Computed values

Calculations on the reaction SiHCl3(g) → SiCl3* + H* (dissociative adsorption) at two neighbouring rebonded atoms at a step's foot (bare Si and bare Si) on clean silicon (001) 2×1 surface with SB steps of the rebonded type (4.73 nm² surface cell) with HSE06-D3(BJ)//r2SCAN+rVV10 (remark: not checked against measurements; the steps were kept buckled, though a level form with spins is lower in some methods) yield an adsorption energy before reaction (negative if bound) of -0.66 eV. Calculations on the reaction O-H* + InMe3 → O-InMe2* + CH4 (first ligand exchange) on SiO2(101) surface (α-cristobalite) bearing 4.9 OH/nm² as single silanols (1.63 nm² surface cell) with HSE06-D3(BJ)//r2SCAN+rVV10 (remark: not checked against measurements) yield an adsorption energy before reaction (negative if bound) of -0.90 eV, a reaction energy (from the separated reactants to the separated products) of -1.81 eV, a reaction energy (from the separated reactants to the adsorbed products, before desorption) of -1.98 eV and a desorption energy of the gaseous product of 0.17 eV.